| formula | theory | remark | log10 of the backward rate constant in s⁻¹ (300 °C, per site at unit coverages) |
|---|---|---|---|
| reaction MoH2(cyclo[CCHCHCHCH])(Cp)* → MoH2(Cp)* + cyclo[CCHCHCHCH]* on Mo/Si-terminated tetragonal MoSi2(110) | harmonic transition-state theory on r²SCAN+rVV10//rev-vdW-DF2 | the same calculation in rev-vdW-DF2 missed its lab check on barriers | 2.2 |